DFT results

At the SOGGA level, orthorhombic Cu₁₄MoV in Imm2 (with the lattice vectors of VMoNi₁₄) shows a net magnetic moment of 0.1 μB per atom.